## 3C-SiC(111) (C face, coverage θ_CN = θ_H = θ_SiH3 = 1/3, strain +2.6%)
r²SCAN results
electron affinity (EA): 5.82 eV

## −1.5% strained Si(111) with a mixed 2:1 H/SH termination
r²SCAN results
electron affinity (EA): 4.25 eV